crystal	space group	method	volume [Å³/atom]
SbSnTe$_{3}$Y$_{2}$	R3m, rhombohedral	vdW-DF-cx	32